Computed values

hydrogen-passivated Si$_{0.5}$Ge$_{0.5}$(100)-2×1 surface with a single H bonded to every dimer atom, etch step H2O2(g) → H2O (near the surface, with no covalent bond to it) + O (on the site's neighbour Ge and a further Ge), with the surface's Ge-Ge parted (the first reaction of H2O2 near the Si-Ge back bond of (*Ge)(*GeH)(*Si)SiH), near the site: one Ge that starts bonded to Si at 2.40, Ge at 2.43, Ge at 2.45 and Ge at 2.45 Å, 1.22 nm² cell by HSE06-D3(BJ)//r2SCAN+rVV10 (remark: r2SCAN+rVV10 missed its lab check on barriers; a structure isn't fully relaxed; another bond may react more easily; its electronic state is in doubt; one random arrangement of the alloy) => activation energy of the reverse reaction 1.99 eV
amorphous SiO$_2$ slab bearing 4.1 OH per square nanometer of surface, band of the Si-O stretch of OH bonded to Si (mixed with the motion of the slab's own bonds; the lower in wavenumber of 2 such; 3 modes per cell), cell area 1.5 nm² by HSE06-D3(BJ) (remark: one small patch, and a learned potential made the glass) => d$_{avg}$ of the bonds involved in the stretching mode 1.624 Å
Zn substituting for Al near the a-Al$_2$O$_3$/a-InGaZnO$_4$ interface, 1.3 Å into the amorphous Al2O3 from interface 2, at a site bonded to 4 O, Fermi level at the VBM of amorphous InGaZnO4, against hcp Zn and fcc Al by r2SCAN meta-GGA (remark: one site in one model; not checked against measurements) => E^f (q = 0) 5.94 eV, E^f (q = -1) 6.37 eV
bare amorphous HfO$_2$ surface, ligand transfer O* + SOCl2 → O-SOCl* + Cl*, which hands Cl to a top Hf atom (originally bonded to 5 O), 1.19 nm² surface cell by r2SCAN+rVV10 (remark: not checked against measurements; one patch of a glass that a learned potential made; other bonds change too) => ΔE from the separated reactants to the product -3.68 eV